Crystal; Symmetry; System; Functional; Remark; Shortest Ru–O bond length, q = +5 [Å]; Ruthenium displacement from the lattice site in the +5 charge state [Å]
hexagonal La2O3; P-3m1; Ru on La's site; r²SCAN; this charge state isn't settled; 1.90; 0.50